isotropic Eliashberg theory in r2SCAN predicts that Y5Ge3 in P63/mcm, #193 has an isotropic Eliashberg T_c of 0.0 K.